Simulation summary

At the DFT-HSE06 level, InAl2N2As (P3m1) (remark: doubtful: it includes the strain energy of another functional's geometry) shows a formation enthalpy of -0.8 eV/atom.

At the optB86b-vdW level, Ru8Ge (I4/mmm) shows a formation enthalpy of 0.1 eV/atom.

At the DFT-PBEsol level, Sc2CrAg (P4/mmm) shows a formation enthalpy of 0.0 eV/atom.

According to rev-vdW-DF2, VW4S9Te (R3m) has a formation enthalpy of -0.9 eV/atom.

According to PET-MAD-S 1.6 (machine-learned potential), C11H24Cl6Ga2Te2 (P-1) (remark: doubtful: it includes the strain energy of another functional's geometry) has a formation enthalpy of -0.4 eV/atom.

According to DFT (LDA), Y2Os2CGe2 (C2/m) (remark: doubtful: it includes the strain energy of another functional's geometry) has a formation enthalpy of -0.6 eV/atom.

At the r2SCAN+D3(BJ) level, Cs2HfO3 (Cmcm) shows a formation enthalpy of -2.7 eV/atom.

According to PET-OMAD-S (machine-learned potential), Ti3Cu4SiGe (P-62m) has a formation enthalpy of -0.4 eV/atom.

At the DFT-r2SCAN level, Hg4SeSTe2 (I-4) shows a formation enthalpy of -0.2 eV/atom.

At the DFT-HSE06 level, KScSe2 (P3m1) (remark: doubtful: it includes the strain energy of another functional's geometry) shows a formation enthalpy of -1.7 eV/atom.

At the SevenNet-l3i5 (machine-learned potential) level, MgRh2CoC (P4/mmm) shows a formation enthalpy of -0.2 eV/atom.

According to DFT-PBEsol, Pb2HgSSe2 (I4mm) has a formation enthalpy of -0.4 eV/atom.